Calculated properties

InSbO4 in P21/c by r²SCAN => calculated band-gap energy 1.68 eV
BaSiTeO₆ in #188 by vdW-DF2 => C33 128.7 GPa, C44 34.01 GPa, Poisson's ratio from the Hill-averaged bulk and shear moduli 0.291, longitudinal sound velocity vl (polycrystalline) 5.785 km/s, S-wave velocity of the polycrystalline material 3.142 km/s, Debye temperature from elastic constants 424.2 K
Ni₂Te in #63, (010) biaxial strain, ε∥ = +1.5%, ε⊥ = 0 by r²SCAN => density of electronic states g(E) within roughly 0.2 eV on either side of the Fermi level 1.085 states/eV per atom
Pb₄SrSe₄S in #71 by r²SCAN => average distance d_avg from S to the 6 nearest atoms 3.044 angstrom